Y7Fe2Te2 in Imm2 by r2SCAN -> number of electrons in occupied 5p states per Te atom 4.5, centroid of the occupied Te 5p PDOS (E_F = 0) -4.04 eV
Mg2Ag3Ga3 in Pmmm by r2SCAN -> formation enthalpy -0.09 eV atom⁻¹